crystal  symmetry  case  functional  remark  result
BN  #216  B primary knock-on atom (PKA), PKA coordinated by 4 N, 184-atom supercell, 0 K, recoil direction [-1 -0.72 0.65], 11° from the direction to a bonded neighbor, impact parameter 0.3 Å with the N atom 1.5 Å ahead, single trajectory, PKA energy 35.7 eV  HSE06 on r2SCAN geometries  not checked against measurements  potential energy over the perfect crystal's (at the trajectory's highest frame) 27.08 eV
Si2N2O  -  N primary knock-on atom (PKA), sinoite (c < b < a), bonded to 3 Si, 200-atom model, 0 K, kick ~3° from [010], 26° from aiming at a bonded neighbour, trajectory line 0.6 Å from the N atom 2.8 Å ahead, 27.1 eV knock-on, one trajectory  r2SCAN molecular dynamics  -  potential energy over the perfect crystal's (at 292.87 fs) 13.71 eV
SiO2  -  recoiling Si atom, α-quartz structure, bonded to 4 O, 180-atom cell at 0 K, kicked along [0.27 -1 0.73 -0.64], 49° from pointing at a bonded neighbour, on a line that passes 1.2 Å from the O atom 3.3 Å ahead, one trajectory after a recoil of 35.7 eV  PBEsol on r2SCAN geometries  not checked against measurements  potential energy over the perfect crystal's (at the trajectory's highest frame) 27.14 eV